Simulation summary

We ran r²SCAN on an O atom (neighbours Ga at 1.84 Å (which has 4 O), Ga at 1.97 Å (3 O), In at 2.14 Å (6 O); 2.52 Å from the defect) at an O vacancy with one H 2.6 Å away (charge -1; as H on metal; the missing O was bonded to 1 In and 2 Ga; the metals nearest to the vacant site are Ga at 1.4 Å, In at 1.9 Å, Ga at 2.1 Å, Zn at 3.1 Å and Ga at 3.4 Å) in a-InGaZnO (In:Ga:Zn = 1:4:1) (remark: such values missed their lab check; a learned potential made the glass; metals trap two of the electrons, and in HSE06 such forms are almost never as stable as charge +1) and found that its ¹⁷O quadrupole coupling constant (C_Q) is 5.58 MHz and its asymmetry parameter η of the electric field gradient tensor is 0.27.
When an O atom (bonded to 3 Ga; 2.50 Å from the defect) at interstitial H (charge -1; as H on metal; nearest metals Ga at 1.5 Å, Ga at 2.3 Å, Ga at 2.9 Å, Ga at 3.3 Å and In at 3.4 Å) in amorphous oxide of In and Ga in the atomic ratio 1:5 is calculated with r²SCAN (remark: not checked against measurements; a learned potential made the glass; usually not the lowest form at this charge; without the cell's charged background, about 0.2 eV higher per unit of positive charge; with the core hole its sign may differ), the ΔE_B(O 1s, initial state) with respect to the pristine-film O average is -0.18 eV and the initial-state chemical shift of the O 1s XPS binding energy from the same atom's defect-free value is 0.02 eV.
We ran PBE0-D3(BJ)//ωB97X-D3(BJ) on the gas-phase protolysis NbH3Cp2 + N2H4 → NbH3(NH2NH)Cp + CpH (remark: the same calculation in ωB97M-V missed its lab check on activation energies) and found that its ΔH‡ (298 K, singlet path, vs. separated reactants) is 118.2 kJ/mol.
When the protolytic elimination of HCl from SnHCl + H₂ to form SnH₂ in the gas phase is calculated with ωB97X-D3(BJ), the length of the first reactant's tin–chlorine bond undergoing reaction is 2.36 Å, the MBO of the reacting Sn–Cl bond in reactant 1 is 0.99, the Sn partial charge in the first reactant (Hirshfeld scheme) is 0.39 e, the reacting H–H bond distance in reactant 2 is 0.76 Å and the Mayer bond order of the reacting H–H bond in the second reactant is 1.00.
We ran r²SCAN on t-phase HfO₂ (space group P42/nmc) with 3.12 cation% Ca and 3.12 cation% Mo (relaxed lattice parameters and positions (zero stress), one Hf₃₀CaMoO₆₄ SQS, no configurational averaging) (remark: the same calculation in r2SCAN+rVV10 missed its lab check; the tetragonal cell is distorted, and is tetragonal only on average; linear only in small fields) and found that its mean static dielectric constant at fixed strain is 47.2, its lowest principal low-frequency permittivity at constant strain, electronic plus ionic is 20.3, its intermediate principal value of the clamped static dielectric tensor is 55.2 and its largest principal low-frequency dielectric constant, clamped (fixed strain) is 66.0.
We ran r2SCAN+rVV10 on the reaction NH3 → NH2* + H* (dissociative adsorption) on pristine Au(111) surface (1.16 nm² slab cell) (remark: not checked against measurements) and found that its adsorption energy before reaction (negative if bound) is -0.67 eV, its ΔE_rxn from the separated reactants to the product is 1.27 eV and its reaction energy for the lowest-energy site found, from separated reactants to product is 0.76 eV.
We ran HSE on an oxygen vacancy complexed with titanium replacing gallium (V_O–Ti_Ga) in beta-gallium oxide (C2/m) (Ga site: 6-fold O coordination, mean distance 2.00 Å, O site: 4-fold Ga coordination, mean distance 2.01 Å, net moment 0 μB (q = +3) and 1 μB (q = +2)) (remark: one charge is never the lowest (negative U); the pair isn't bound at some charges; such barriers missed their lab check, and real ones can be far lower) and found that its electron capture barrier from Marcus theory (initial charge state +3) is 0.02 eV.
We ran r2SCAN with semicore states on an O atom (bonded to 2 In and 2 Ga at 1.97 to 2.33 Å) in amorphous oxide of In and Ga in the atomic ratio 3:1 (pristine, quenched model 6) (remark: such values missed their lab check; a learned potential made the glass) and found that its ¹⁷O quadrupole coupling constant (C_Q) is 1.06 MHz.
When the reaction F* + SiMe3* → SiMe3F (ligand's removal by a reducing agent's fragment; following SiMe3F → SiMe3* + F*; the grafted Si is bonded to three Co of the surface) on pristine Co(0001) surface (0.84 nm² slab cell) is calculated with rev-vdW-DF2//r2SCAN+rVV10 (remark: not checked against measurements; a lower path may exist), the energy barrier is 0.93 eV.
We ran transition-state theory on r2SCAN+rVV10 on the reaction O-SiH3* + H2O → O-SiH2(OH)* + H2 (co-reactant's ligand exchange; following O-H* + SiH3(NiPr2) → O-SiH3* + HNiPr2; the grafted Si is bonded to two O of the surface) on hydroxylated m-HfO₂(-111) (2.3 terminal OH nm⁻², 2.3 bridging OH nm⁻²) (periodic cell with a 1.31 nm² cross section) (remark: this method missed its lab check on barriers; a higher saddle may lie on the way; the barrier may be largely the molecule's release from another site) and found that its base-10 logarithm of the forward reaction rate (s⁻¹ per vacant site) for the gaseous reactant at 1 Torr and 400 °C is 4.8, its log10 k for the surface reaction of the adsorbed reactant (k in s⁻¹, 100 °C) is -0.2, its log10 k for the surface reaction of the adsorbed reactant (k in s⁻¹, 200 °C) is 2.6, its log10 k for the surface reaction of the adsorbed reactant (k in s⁻¹, 300 °C) is 4.5 and its log10 k for the surface reaction of the adsorbed reactant (k in s⁻¹, 400 °C) is 5.9.
When the reaction H(surface) + 1/2 Br2(g) → Br(surface) + 1/2 H2(g) on germanium (110), monolayer hydrogen-terminated (one H per top Ge atom), after 0.7 H per nm² are replaced by bromine (lateral cell area of 1.36 nm²) is calculated with r2SCAN+rVV10 (remark: this method missed its lab check on metals), the mean differential reaction energy over the range from zero to this coverage is -1.44 eV.
When solid Os(C10H14)(acac)2 (C10H14 has SMILES CC1=CCC2C=CCC1C2) (molecular crystal, space group P21/c, 4 formula units per primitive cell, hypothetical packing copied from the Ru analogue) is calculated with r2SCAN-D4//rev-vdW-DF2 (remark: the same calculation in rev-vdW-DF2 missed its lab check on differences between like compounds), the energy of sublimation in the static-lattice approximation is 120.6 kJ/mol, the heat of sublimation at 298 K (approximated as static energy − 2RT) is 115.6 kJ/mol and the dispersion component (D4) of the static energy of sublimation is 84.6 kJ/mol.
When Ta on W's site next to interstitial H in 2H-WS2 (P63/mmc) (2H polytype, at the measured lattice, charge 0, C2v symmetry, local vibrational mode: the 3rd highest of 4) is calculated with r²SCAN, the H→D isotope shift of the defect's harmonic vibrational frequency is -213.7 cm^-1 and the ratio of harmonic wavenumbers before and after replacing the H atom in the defect with deuterium is 1.381.
We ran HSE on tantalum in an interstitial position (Taᵢ) in sapphire (alumina) (overall spin moment 1 μB when the defect charge is +2, 2 μB when it is +1) (remark: one charge is never the lowest (negative U); such energies were too low in their lab check) and found that its vertical emission energy for radiative electron capture at charge state +2 is 1.80 eV, its vertical defect-to-conduction-band transition energy, initial charge +1 is 3.99 eV, its vertical optical emission energy, defect to valence band, charge +1 before capture is 4.12 eV and its vertical excitation energy from the VBM to the defect level, initial charge state +2 is 6.32 eV.
We ran r2SCAN on HSE06 geometries on a nitrogen vacancy complexed with scandium replacing aluminum (V_N–Sc_Al) in w-aluminum nitride (charge 0, spin 1/2, about Cs symmetry, nucleus: N with 4 Al at 1.88 to 1.90 Å, 4.23 Å from the atom with the most spin, mean of 2 alike) and found that its ¹⁴N quadrupole coupling constant e²qQ/h is 0.27 MHz and its net unpaired spin inside the atomic Voronoi polyhedron is 0.010 electrons.
When Pd solute in zirconium (P6₃/mmc) is calculated with optB86b-vdW on r2SCAN geometries (remark: the same calculation in r2SCAN missed its lab check on differences between solutes), the activation energy for vacancy-mediated diffusion at equilibrium, referenced to the most stable site is 2.88 eV.
We ran r²SCAN on substitutional Al at a Si site of the coincidence interface joining Si-terminated NiSi₂(111) to Ti-terminated TiN(111) (ground-state solute site, one solute per 0.88 nm² of interface, lattice-matched at 7:12 surface cells with a 10.9° twist, TiN strained by -2.8% and -2.8%) (remark: an idealized interface, with no sites tried inside the TiN) and found that its shortest Al-Ni distance from the solute is 2.38 Å, its shortest Al-Si distance from the solute is 2.61 Å, its net atomic charge of the Al solute (Bader) is 2.18 e and its Voronoi volume of the Al solute is 14.2 Å^3.
When Tc on the Zn site in B4 ZnO (charge +1, spin 2, about Cs symmetry, nucleus: Zn with 4 O at 1.93 to 2.03 Å, 2.99 Å from the atom with the most spin, mean of 2 alike) is calculated with PBEsol on HSE06 geometries (remark: the isotropic part lacks core polarization), the ⁶⁷Zn isotropic hyperfine interaction A_iso is 5.96 MHz and the ⁶⁷Zn anisotropic hyperfine constant b (A∥ = a + 2b) is 0.12 MHz.
When the second transition state in the aqueous cleavage of the Si-O bond of SiF3-OAl(OH)2(H2O) (a cluster model of a silicate of Al) by acid hydrolysis with H3O⁺ (3 further explicit waters, etchant at 1 mol/L, associative path; at this point: 2 H transfers) is calculated with B3LYP-D4/C-PCM, the length of the Si–O bond to the leaving group is 1.656 Å and the abs(ν_imag) is 566 cm^-1.
When Ni(CO)₄ on Ni-terminated δ-Ni₂Si(100) (b < a < c setting) with 3.8 Cl nm⁻² preadsorbed (simulation cell of 1.05 nm² in the surface plane) is calculated with RPBE//rev-vdW-DF2 (remark: the same calculation in rev-vdW-DF2 missed its lab check on clean surfaces; the layer rearranges into a higher form than its reference, and a lower one may exist; it may split as it lands; an adsorbed state may be short-lived), the coverage-induced change in adsorption energy from the clean surface (positive if weaker) is 0.47 eV.
We ran transition-state theory on r2SCAN-D4//PBE0-D3(BJ) on the gas-phase reaction Rh(Me-amd)3 + NH3 → Rh(NH2)(Me-amd)2 + HMe-amd (Me-amd: N,N'-dimethylacetamidinato) (remark: not checked against measurements; the saddle lies below the separated products; the reactants first form a complex; the barrier from the reactants' complex may be much higher) and found that its log10 k_eff (s⁻¹) per molecule at 100 Pa co-reactant pressure and 300 °C is -1.2 and its log10 k_eff (s⁻¹) per molecule at 100 Pa co-reactant pressure and 400 °C is 0.4.
We ran optB88-vdW//rev-vdW-DF2 on SiH₃Br* → SiH₃* + Br* on the Mo/Si-terminated (110) surface of tetragonal MoSi₂ (remark: not checked against measurements) and found that its reaction energy at infinite separation of the adsorbed species is -0.16 eV.
We ran r2SCAN+rVV10 on the band of the C-C stretch of CH3 bonded to C (mixed with the N-C stretch of CH2 bonded to C and N; the 3rd highest in wavenumber of 3 such; 2 modes per cell) at the reacting site after the step Si-H* + Hf(NEtMe)4 → Si-Hf(NEtMe)3* + HNEtMe on Si(100)-(2×1), with one H on each dimer atom (1.2 nm² cell) (remark: not checked against measurements; the product may have lower forms) and found that its IR intensity per cell from the dynamic dipole normal to the surface is 4.8 km/mol.
We ran GGA-PBEsol on wurtzite AlN co-doped with Li (8.33% of cation sites) and V (8.33% of cation sites) (zero stress, single Al₄₀Li₄V₄N₄₈ SQS, lowest-energy unconstrained switching path found, 48 f.u. reversed) (remark: not checked against measurements; a structure has almost no gap, so the k-mesh may be too coarse; an electronic state is unsure) and found that its transition-state energy for polarization switching, relative to the initial polar state is 63.9 meV per formula unit.